- CaPd₄In₂ (101) surface [I4/mcm], 11.6 Å thick film: hybrid DFT (HSE06) work function 3.9 eV
- Mg₂Pd₄Sn₃, slab cut parallel to the (001) plane, ~9 Å thick ({0001} of the parent hexagonal lattice), outermost Sn replaced by Si: DFT-PBEsol work function 5.0 eV
- La₃Sb₂S (101̄0) surface [P3̄m1], 3.8 Å thick film: DFT-PBEsol work function 2.4 eV
- Sr₃Zn₂Sn₄ (010) surface [C2/m], 9.3 Å thick film: DFT (r2SCAN) work function 3.3 eV
- TiTaO₄ (001) surface [P2/c], 5.0 Å thick film: optB88-vdW (remark: doubtful) work function 4.4 eV
- Ga₃SeS₂, Pb atom occupying a Ga lattice site (Pb_Ga) (site 4 of 6) in a sheet, 1 of 18 replaced: TASK (remark: doubtful) work function 4.5 eV
- RhPt₃In (001) surface [Cmcm], 7.9 Å thick film: OFR2 work function 5.0 eV
- Y₆RhZn₅ (010) surface [Cmmm], 14.8 Å thick film: DFT (r2SCAN) work function 3.6 eV
- Cu₇In₆ (101̄1) surface [R3̄m], 13.3 Å thick film: HSEsol work function 4.2 eV
- TiHfCN (110) surface [P4/mmm], 6.6 Å thick film: DFT (r2SCAN) (remark: doubtful) work function 3.0 eV
- TaVMo (100) surface [P4/nmm], 7.8 Å thick film: hybrid DFT (HSE06) work function 3.8 eV
- TiGeTe₄, neutral Ti vacancy (V_Ti) in a sheet, 36-atom simulation cell: DFT (LDA) work function 4.9 eV
- PtGe2 [Pnnm], (110) surface, 12.7 Å film: r²SCAN+SOC work function 4.4 eV
- BaCu2GaS4 [I-42m], (100) surface, 6.3 Å film: hybrid DFT (HSE06) work function 5.6 eV
- CoNi₃ (112̄0) surface [P6̄m2], 6.1 Å thick film: HSEsol (remark: doubtful: the cells may be in different spin or electronic states, so their differences needn't come from the stated change) work function 4.3 eV
- SrHfPt (100) surface [P4/nmm], 9.3 Å thick film: r²SCAN+SOC work function 3.1 eV
- Sc3IrGa2Al3, (10-10) film, about 12 Å thick (on the ordered crystal's own axes), with Sn for the outermost Ga: DFT-PBEsol work function 3.7 eV
- Cu₅In (101̄0) surface [P6̄2m], 7.9 Å thick film: DFT (LDA) work function 4.7 eV
- SrPdCuAsSb (100) surface [P4/nmm], 4.5 Å thick film: vdW-DF3-opt1 work function 4.2 eV
- ordered MoS₁.₅Te₀.₅, Re atom occupying a Mo lattice site (Re_Mo) (next to 4 S and 2 Te) in a sheet, 1 of 12 replaced: hybrid DFT (HSE06) (remark: doubtful) work function 5.0 eV
- La3PdGa3Ge2 [P-62m], (10-10) surface, 6.3 Å film: DFT (r2SCAN) work function 2.7 eV
- K₂NbCl₂Br₄ (110) surface [C2/m], 11.7 Å thick film: SCAN+rVV10 work function 4.3 eV
- Pt2NiAgAl6 [P3m1], (11-20) surface, 6.3 Å film: SOGGA work function 4.7 eV
- VW4Si10 [Fmmm], (010) surface, 7.8 Å film: rev-vdW-DF2 work function 4.6 eV
- Heusler ErAu₂In (110) surface, 4.9 Å thick film: DFT-PBEsol work function 3.6 eV
- Nb₄W₂Mo₃ (112̄0) surface [P3̄m1], 4.5 Å thick film: DFT (r2SCAN) work function 4.4 eV
- TaNi₆Cu₅ (001) surface [P2/m], 6.1 Å thick film: DFT (r2SCAN) work function 4.8 eV
- Au₂Al (110) surface [Fm3̄m], 12.7 Å thick film: HSE03 work function 4.7 eV
- ScHfNi [Pnma], (001) surface, 15.3 Å film: DFT (r2SCAN) work function 3.0 eV
- Ta₂WMo₂S₁₀, atomically thin sheet: HISS work function 6.2 eV
- HfZr2Se3Te3 [Cm], sheet, 1 layer: r²SCAN+SOC work function 5.0 eV
- Sr2Pt2Al3 [C2/m], (100) surface, 4.9 Å film: SOGGA (remark: doubtful) work function 2.3 eV